Calculated properties

When Ni substituting for Pd (4-fold site) in La2Pd3CuAl4 (P-4m2) (1 in 12) is calculated with HISS, the density of states N(E) averaged over approximately EF ± 0.4 eV is 0.566 states/eV per atom.
When the (100) surface of La2OSe2 (Cmc21, no. 36) (8.3 Å thick film) is calculated with LDA, the EA is 2.91 eV.
We ran r2SCAN+SOC on a neutral Rh vacancy in RuRhAl12 (Amm2) (56-atom cell, from the pure elements) (remark: doubtful: it includes the strain energy of another functional's geometry) and found that its formation energy E_f is 3.83 eV.
When Ta2Cr2MoFe (C2/m, no. 12) is calculated with GGA-PBEsol, the net magnetic moment μ is 0.30 μB/atom.
When a neutral vacancy on the Mg sublattice (V(Mg)) (next to 12 Mg) in Mg3Zr (P4/mmm, no. 123) (48-atom supercell, Zr-rich conditions) is calculated with SOGGA, the formation energy E_f is 1.10 eV.
We ran r²SCAN on Na5AuBr3Cl (Cm) and found that its hole conductivity effective mass (directional harmonic mean) is 1.355 m₀ and its energy relative to the composition-weighted average of Na5AuCl4 and Na5AuBr4 in their C2/m forms is 2.675 meV per atom.
When a neutral Tl vacancy in Rb2KTlI4 (P2/m) (32-atom cell) is calculated with r2SCAN+D3(BJ), the theoretical largest gap near EF is 3.914 eV and the theoretical HOMO-LUMO energy gap ΔEHL is 0.000 eV.
When the (10-10) surface of Mn3Cu4Ge2 (P-62m, no. 189) (12.0 Å thick film) is calculated with PBEsol+DMFT, the max. long-lived d moment (PM state) is 3.744 μB and the maximum equal-time d-shell moment is 3.845 μB.